formula & space group & system & theory & DOS near E_F (about ±0.2 eV) [states/eV per atom] \\
\hline
TiSSe & P3m1 & sheet, 4 layers & DFT-LDA & 0.257 \\